DFT results

At the optB88-vdW level, Ag_Pd in Sn4PdPtCa2 (Amm2, #38) (1 in 4) (remark: doubtful: it includes the strain energy of another functional's geometry) shows a substitution energy of 1.2 eV.

According to AM05, Hg3Se2Te (Pmm2, #25) has a theoretical E_LUMO − E_HOMO of 0.000 eV.

According to r²SCAN, the (10-10) surface of ScOsGe (P-62m) (6.0 Å film) has an electron work function of 4.0 eV.

According to MACE-MPA-0+D3(BJ) (machine-learned potential), ScLu3H4O4Se4 (Cm, #8) has a heat of formation of -2.1 eV atom⁻¹.